Q: What does r2SCAN+rVV10 give for bis(ethylcyclopentadienyl)ruthenium adsorbed on a full inhibitor layer of pivalic acid (bound by tBuCOOH → C5H9O2* + ½ H2; 3.9 per nm²), less one molecule per cell, on clean (100) surface of TiN (1.78 nm² cell) (remark: not checked against measurements; its electronic state is in doubt)?
A: The adsorption energy for molecular (undissociated) adsorption, negative if favourable is -0.62 eV.

Task: estimate the rev-vdW-DF2//r2SCAN+rVV10 result for MoO2Cl2 adsorbed on a full inhibitor layer of acetylacetone (enol) (bound by Hacac → C5H7O2* + ½ H2; 3.3 per nm²) on clean (110) surface of molybdenum (1.54 nm² cell) (remark: not checked against measurements; the adsorbed precursor is ionized, so this holds only at about one per cell).
Answer: adsorption energy for molecular (undissociated) adsorption, negative if favourable -0.66 eV

Q: What does rev-vdW-DF2//r2SCAN+rVV10 give for Mo(CO)6 adsorbed on a full inhibitor layer of butyltrihydroxysilane (bound by Si(nBu)(OH)3 + NH2* → SiC4H11O3* + NH3; 3.4 per nm²) on amorphous Si3N4 film surface with NH2 and NH site densities of 4.3 and 4.3 nm⁻², respectively (1.16 nm² cell) (remark: not checked against measurements; one patch of a glass that a learned potential made; the slab has a lower form)?
A: The adsorption energy for molecular (undissociated) adsorption, negative if favourable is -0.42 eV.

Q: What does rev-vdW-DF2//r2SCAN+rVV10 give for MoCl5 adsorbed on a full inhibitor layer of aniline (bound by aniline + OH* → C6H6N* + H2O; 4.5 per nm²) on a-Al2O3 (7.2 OH/nm²) (1.11 nm² cell) (remark: not checked against measurements; one patch of a glass that a learned potential made; the slab has a lower form)?
A: The adsorption energy for molecular (undissociated) adsorption, negative if favourable is -0.56 eV.

Q: What does r2SCAN+rVV10 give for tricarbonyl(2,3-dimethylbutadiene)ruthenium adsorbed on a full inhibitor layer of ethanol (bound by EtOH → C2H5O* + ½ H2; 5.7 per nm²) on clean (0001) surface of ruthenium (1.57 nm² cell) (remark: not checked against measurements)?
A: The adsorption energy for molecular (undissociated) adsorption, negative if favourable is -0.49 eV.

Task: estimate the r2SCAN+rVV10 result for tricarbonyl(trimethylenemethane)ruthenium adsorbed on a full inhibitor layer of (dimethylamino)trimethylsilane (bound by SiMe3(NMe2) + H* → SiC3H9* + C2H7N; 2.7 per nm²) on a-WO3 surface (4.1 OH nm⁻²) representing the native oxide of tungsten (1.46 nm² cell) (remark: not checked against measurements; one patch of a glass that a learned potential made).
Answer: adsorption energy for molecular (undissociated) adsorption, negative if favourable -0.48 eV

Q: What does optB88-vdW//r2SCAN+rVV10 give for tetrakis(dimethylamido)hafnium adsorbed on a full inhibitor layer of methanesulfonic acid (bound by MeSO3H + OH* → CH3SO3* + H2O; 4.2 per nm²), less one molecule per cell, on a-HfO2 (6.7 OH/nm²) (1.19 nm² cell) (remark: not checked against measurements; one patch of a glass that a learned potential made; the reference layer relaxed to a lower form)?
A: The adsorption energy for molecular (undissociated) adsorption, negative if favourable is -1.11 eV.

Q: What does rev-vdW-DF2//r2SCAN+rVV10 give for pyrrole adsorbed on amorphous SiO2 with 4.1 OH per nm² (1.45 nm² cell) (remark: not checked against measurements; one patch of a glass that a learned potential made; the reference surface relaxed to a lower form; the slab has a lower form)?
A: The adsorption energy for molecular (undissociated) adsorption, negative if favourable is -0.86 eV.

Task: estimate the r2SCAN+rVV10 result for tetrakis(dimethylamido)hafnium adsorbed on a full inhibitor layer of 3-hexyne (bound by hexyne → C6H9* + ½ H2; 3.4 per nm²) on clean (0001) surface of cobalt (1.47 nm² cell) (remark: not checked against measurements).
Answer: adsorption energy for molecular (undissociated) adsorption, negative if favourable -0.76 eV

Task: estimate the optB88-vdW//r2SCAN+rVV10 result for tetrakis(dimethylamido)hafnium adsorbed on a full inhibitor layer of butanethiol (bound by BuSH → C4H9S* + ½ H2; 6.1 per nm²) on bare Cu(111) (1.48 nm² cell) (remark: not checked against measurements).
Answer: adsorption energy for molecular (undissociated) adsorption, negative if favourable -0.71 eV

Task: estimate the r2SCAN+rVV10 result for MoCl5 adsorbed on a full inhibitor layer of benzaldehyde (bound by benzaldehyde → C7H5O* + ½ H2; 2.0 per nm²) on clean (110) surface of tungsten (1.48 nm² cell) (remark: not checked against measurements).
Answer: adsorption energy for molecular (undissociated) adsorption, negative if favourable -2.39 eV

Task: estimate the r2SCAN+rVV10 result for (cyclopentadienyl)tris(dimethylamido)hafnium adsorbed on AlN(0001) with θ(NH2) = 0.75 and θ(NH3) = 0.25 per top-layer Al atom (1.00 nm² cell) (remark: not checked against measurements; the polar slab has an unscreened field).
Answer: adsorption energy for molecular (undissociated) adsorption, negative if favourable -0.79 eV

Task: estimate the ωB97M-V//r2SCAN+rVV10 result for MoO2Br2 adsorbed on a-Ta2O5 (4.7 OH/nm²) (1.27 nm² cell) (remark: not checked against measurements; includes a surface proton's move; one patch of a glass that a learned potential made; the slab has a lower form).
Answer: adsorption energy for molecular (undissociated) adsorption, negative if favourable -1.42 eV

Q: What does ωB97M-V//r2SCAN+rVV10 give for SnCl4 adsorbed on H/Si(100)-(2×1) at one H per dimer atom (1.18 nm² cell) (remark: not checked against measurements)?
A: The adsorption energy for molecular (undissociated) adsorption, negative if favourable is -0.51 eV.

Task: estimate the rev-vdW-DF2//r2SCAN+rVV10 result for bis(ethylcyclopentadienyl)ruthenium adsorbed on a full inhibitor layer of (dimethylamino)trimethylsilane (bound by SiMe3(NMe2) + H* → SiC3H9* + C2H7N; 3.0 per nm²), less one molecule per cell, on hydroxylated monoclinic ZrO2(-111) with 4.5 bridging OH nm⁻² (1.33 nm² cell) (remark: not checked against measurements).
Answer: adsorption energy for molecular (undissociated) adsorption, negative if favourable -0.80 eV